1. NaHCl2 [C2/m]: r²SCAN+rVV10 density 1.89 g/cm³, cohesive energy 2.88 eV/atom
2. Ba2PoO4 [I4/mmm]: a calculation of effective masses (r²SCAN on HSE06's structure, without spin-orbit coupling) hole mass in the lightest direction 0.09 mₑ, holes' distance to the next band at their edge 2.66 eV, electrons' least distance to the next band, among the states near their edge 0.48 eV, holes' least distance to the next band, among the states near their edge 2.56 eV